Calculated properties

At the ωB97X-D3(BJ) level, gaseous AsH2Me⁺ (doublet, cation of: methylarsine) shows a center-to-ligand As-H separation of 1.496 Å, an As–C interatomic distance of 1.912 Å, a θ(C–As–H) of 114 ° and a bond angle ∠(H–As–H) of 109 °.